First-principles data

Compound & Case & Method & Remark & Magnesium dissolution energy (rock-salt MgO in, monoclinic ZrO2 out) [eV per Mg] \\
\hline
a free-standing (-111) film of 6 cation layers cut from monoclinic (P21/c) ZrO2 & bare, doped with 1 Mg for Zr and 1 O vacancy per 44 Å² cell, dopants in the second cation layer & one-shot HSE06 on r2SCAN+rVV10 orbitals and geometries & not checked against measurements; includes a move of the O vacancy to the surface & 1.216 \\